Simulation summary

| compound | symmetry | case | functional | result |
|---|---|---|---|---|
| Ti6CN5 | C2/m | biaxially strained by +0.75% in the (100) plane | LAK | mean density of states in a window of roughly ±0.4 eV centred on EF 0.354 states/eV per atom |
| LuSbAs | C2 | uniaxial strain ∥ [010]: -3% | RPBE | mean density of states in a window of roughly ±0.4 eV centred on EF 0.241 states/eV per atom |
| Y2Fe5Ni5 | Amm2 | - | PBE | mean density of states in a window of roughly ±0.4 eV centred on EF 0.990 states/eV per atom; spin polarization near the Fermi level -45.69 %; max. atomic spin moment ms 2.423 Bohr magnetons |
| Ta2Mo2SeTe7 | Pm | biaxially strained by +2.25% in the (001) plane | optB88-vdW | mean density of states in a window of roughly ±0.4 eV centred on EF 0.483 states/eV per atom |